We ran r2SCAN on ordered Cs$_{0.5}$Rb$_{0.5}$H$_2$N (space group Pm) and found that its frequency of the lowest Γ-point optical mode (negative values denote imaginary frequencies) is 37.20 cm⁻¹, its ε$_∞$ (isotropic average) is 2.669 and its static refractive index n(0) averaged over directions is 1.634. We ran GAM on disodium cyanamide (Na$_2$CN$_2$) (space group C2/m) (remark: without LO-TO splitting) and found that its ω$_{max}$(Γ) is 2106 cm⁻¹. When zinc-blende gallium antimonide (at 4.5 GPa) is calculated with PET-OMat-S (machine-learned potential), the volume is 27.6 A^3/atom. When Ba$_2$Mg$_6$N$_6$Sr (space group P-31m) is calculated with r2SCAN, the mass per unit volume is 4.296 g cm⁻³, the average nearest-neighbor distance ⟨d$_{NN}$⟩ is 2.303 angstrom, the length of lattice vector a is 6.333 angstrom, the unit-cell edge length c is 6.589 angstrom, the mean Sr–neighbor distance (6 nearest neighbors) is 2.834 angstrom and the mean Ba–neighbor distance (6 nearest neighbors) is 2.859 angstrom. When CaMnSn (space group P4/nmm) is calculated with r2SCAN (remark: not the ground state), the DOS within ~0.2 eV of E$_F$ is 0.546 states/eV per atom, the DOS spin polarization near E$_F$ is -50.60 % and the highest spin magnetic moment among all atomic sites is 4.337 μB. When AlAuNiZr (space group P-3m1) is calculated with LDA, the volume is 15.9 A^3/atom. When hafnium monosulfide (HfS) (space group P6$_3$mc) is calculated with HSE06 (remark: doubtful), the calculated minimum direct energy gap is 0.415 eV. We ran r2SCAN on As$_5$Ga$_6$P (space group P3m1) and found that its reciprocal of the direction-averaged inverse hole effective mass is 0.166 m_e. When AlTi$_2$ (space group P-62m) is calculated with PBEsol, the frequency of the lowest Γ-point optical mode (negative values denote imaginary frequencies) is 175.9 cm⁻¹. We ran r2SCAN+SOC on MoPtZn (space group P4mm) and found that its enthalpy of formation is -0.21 eV per atom. We ran LDA on MgO$_4$Ti$_2$ spinel (space group Fd-3m) (+2% uniaxial strain along [001], other dimensions held) and found that its DOS within ~0.4 eV of E$_F$ is 0.601 states/eV per atom. We ran SevenNet-l3i5 (machine-learned potential) on cobalt disilicide (CoSi$_2$) (space group I4/mcm) (on the lattice of CoGe2) and found that its highest zone-center phonon frequency of the computed cell is 246.7 cm⁻¹. When ordered Ca$_{0.5}$Sr$_{2.5}$As$_2$ (space group P-3m1) is calculated with PBEsol, the B$_0$ is 37 GPa. We ran LDA on GeHfO4 (space group Cmmm) (remark: doubtful: it includes the strain energy of another functional's geometry) and found that its enthalpy of formation is -2.86 eV per atom. When Al$_5$Rh$_4$Ru (space group P4/m) is calculated with mBEEF (remark: doubtful: it includes the strain energy of another functional's geometry), the enthalpy of formation is -1.25 eV per atom. When AgMg$_2$Pt (space group P4/mmm) is calculated with HSE06, the DOS within ~0.2 eV of E$_F$ is 0.293 states/eV per atom and the mean carrier speed at the Fermi energy is 9.281 10⁵ m/s.